1. AgCuZnCl4 (010) [Pc]: learned potential, on a structure that it relaxed and DFT didn't CO adsorption energy from a machine learning potential (structure relaxed with that potential, not DFT) -0.70 eV